Simulation summary

Q: What does DFT-r2SCAN give for Hf7Ni3 in P63mc?
A: The Hf–Ni nearest-neighbor distance is 2.54 Å.

Q: What does r2SCAN+rVV10 give for Ca4SbAsBr2 in P2/m?
A: The Ca–As nearest-neighbor distance is 2.90 Å, the Ca–Sb nearest-neighbor distance is 3.01 Å and the Ca–Br nearest-neighbor distance is 3.19 Å.

Task: estimate the DFT-r2SCAN result for Cu8Al2Ge in C2/m.
Answer: Cu–Al nearest-neighbor distance 2.50 Å, minimum Cu–Cu interatomic distance 2.53 Å and Cu–Ge nearest-neighbor distance 2.54 Å

Task: estimate the DFT-r2SCAN result for SrGd2PtO5 in P4/mbm.
Answer: Pt–O nearest-neighbor distance 1.99 Å, Gd–O nearest-neighbor distance 2.22 Å and Sr–O nearest-neighbor distance 2.92 Å

Task: estimate the DFT-r2SCAN result for Ag2AuZn3 in Fmmm.
Answer: minimum Zn–Zn interatomic distance 2.53 Å, Au–Zn nearest-neighbor distance 2.56 Å and minimum Ag–Ag interatomic distance 2.73 Å

Q: What does r2SCAN+rVV10 give for TiTeSe4 in Imma?
A: The Ti–Se nearest-neighbor distance is 2.58 Å and the Te–Se nearest-neighbor distance is 2.75 Å.

Q: What does DFT-r2SCAN give for Mg16CoAl12 in Cm?
A: The Co–Al nearest-neighbor distance is 2.49 Å, the minimum Al–Al interatomic distance is 2.63 Å, the Mg–Co nearest-neighbor distance is 2.74 Å and the Mg–Al nearest-neighbor distance is 2.80 Å.

Task: estimate the r2SCAN+rVV10 result for Cs2AgIrCl6 in Fm-3m.
Answer: Ir–Cl nearest-neighbor distance 2.37 Å, Ag–Cl nearest-neighbor distance 2.69 Å and Cs–Cl nearest-neighbor distance 3.58 Å

Task: estimate the DFT-r2SCAN result for MgHfIr2 in P4/mmm.
Answer: Hf–Ir nearest-neighbor distance 2.75 Å and Mg–Ir nearest-neighbor distance 2.75 Å

Task: estimate the DFT-r2SCAN result for Zr12Co6Bi in Im-3.
Answer: Zr–Co nearest-neighbor distance 2.36 Å and Zr–Bi nearest-neighbor distance 3.25 Å

Task: estimate the DFT-r2SCAN result for Mg14CuSn in P-6m2.
Answer: Mg–Cu nearest-neighbor distance 3.01 Å, minimum Mg–Mg interatomic distance 3.04 Å and Mg–Sn nearest-neighbor distance 3.13 Å

Task: estimate the DFT-r2SCAN result for Rh2CrGe in Fm-3m.
Answer: Rh–Cr nearest-neighbor distance 2.61 Å and Rh–Ge nearest-neighbor distance 2.61 Å

Q: What does DFT-r2SCAN give for Rb3Mg2H7 in I4/mmm?
A: The Mg–H nearest-neighbor distance is 1.98 Å and the Rb–H nearest-neighbor distance is 2.90 Å.

Task: estimate the DFT-r2SCAN result for ZrCo3Si2 in C2/m.
Answer: Co–Si nearest-neighbor distance 2.19 Å, Zr–Co nearest-neighbor distance 2.77 Å and Zr–Si nearest-neighbor distance 2.78 Å

Q: What does DFT-r2SCAN give for Ba4SrIr3O12 in C2/m?
A: The Ir–O nearest-neighbor distance is 1.89 Å, the Sr–O nearest-neighbor distance is 2.36 Å and the Ba–O nearest-neighbor distance is 2.70 Å.

Q: What does DFT-r2SCAN give for Na3TcO5 in P3121?
A: The Tc–O nearest-neighbor distance is 1.76 Å and the Na–O nearest-neighbor distance is 2.29 Å.

Task: estimate the DFT-r2SCAN result for TaPd9In2 in P4/mmm.
Answer: minimum Pd–Pd interatomic distance 2.74 Å, Ta–Pd nearest-neighbor distance 2.74 Å and Pd–In nearest-neighbor distance 2.80 Å

Task: estimate the DFT-r2SCAN result for YGe in I41/amd.
Answer: minimum Ge–Ge interatomic distance 2.76 Å and Y–Ge nearest-neighbor distance 2.97 Å

Q: What does DFT-r2SCAN give for Mg16CrAl12 in R3m?
A: The minimum Al–Al interatomic distance is 2.65 Å, the Mg–Cr nearest-neighbor distance is 2.86 Å, the Mg–Al nearest-neighbor distance is 2.87 Å and the minimum Mg–Mg interatomic distance is 3.00 Å.

Task: estimate the DFT-r2SCAN result for Rb2In2As2O7 in P-3m1.
Answer: As–O nearest-neighbor distance 1.78 Å, In–O nearest-neighbor distance 1.96 Å and Rb–O nearest-neighbor distance 3.04 Å

Q: What does DFT-r2SCAN give for Ti4NbCo3 in Pmmm?
A: The Ti–Co nearest-neighbor distance is 2.56 Å and the Ti–Nb nearest-neighbor distance is 2.63 Å.

Q: What does r2SCAN+rVV10 give for C20H12F6O4 in P-1?
A: The C–H nearest-neighbor distance is 1.08 Å, the C–O nearest-neighbor distance is 1.22 Å, the C–F nearest-neighbor distance is 1.33 Å and the minimum C–C interatomic distance is 1.35 Å.

Task: estimate the r2SCAN+rVV10 result for C15H6F4INO in P21.
Answer: C–H nearest-neighbor distance 1.08 Å, C–N nearest-neighbor distance 1.31 Å, C–F nearest-neighbor distance 1.33 Å, C–O nearest-neighbor distance 1.34 Å, minimum C–C interatomic distance 1.37 Å and C–I nearest-neighbor distance 2.10 Å

Q: What does DFT-r2SCAN give for MgCuAgAu in F-43m?
A: The Cu–Ag nearest-neighbor distance is 2.74 Å, the Mg–Ag nearest-neighbor distance is 2.74 Å and the Mg–Au nearest-neighbor distance is 2.74 Å.

Q: What does DFT-r2SCAN give for Y2AgAu3 in P4mm?
A: The Y–Au nearest-neighbor distance is 2.98 Å, the Y–Ag nearest-neighbor distance is 2.99 Å and the Ag–Au nearest-neighbor distance is 3.00 Å.

Task: estimate the DFT-r2SCAN result for SrY2PdO6 in P21/c.
Answer: Pd–O nearest-neighbor distance 1.98 Å, Y–O nearest-neighbor distance 2.23 Å and Sr–O nearest-neighbor distance 2.31 Å

Task: estimate the r2SCAN+rVV10 result for KHoZnSe3 in Cmcm.
Answer: Zn–Se nearest-neighbor distance 2.42 Å, Ho–Se nearest-neighbor distance 2.84 Å and K–Se nearest-neighbor distance 3.31 Å

Q: What does r2SCAN+rVV10 give for RbAlTe2 in I4/mcm?
A: The Al–Te nearest-neighbor distance is 2.65 Å and the minimum Rb–Rb interatomic distance is 3.49 Å.

Q: What does DFT-r2SCAN give for ordered ZnGa0.5Al4.5 in P4/mmm?
A: The Zn–Al nearest-neighbor distance is 2.79 Å, the minimum Al–Al interatomic distance is 2.80 Å and the Ga–Al nearest-neighbor distance is 2.82 Å.

Task: estimate the DFT-r2SCAN result for LaYAg2 in P4/mmm.
Answer: La–Ag nearest-neighbor distance 3.22 Å and Y–Ag nearest-neighbor distance 3.22 Å

Q: What does DFT-r2SCAN give for BaSr3In3 in R-3m?
A: The Sr–In nearest-neighbor distance is 3.53 Å and the Ba–In nearest-neighbor distance is 3.56 Å.

Task: estimate the DFT-r2SCAN result for Ca5In2Sb in I4/mcm.
Answer: minimum In–In interatomic distance 2.92 Å, Ca–In nearest-neighbor distance 3.22 Å and Ca–Sb nearest-neighbor distance 3.46 Å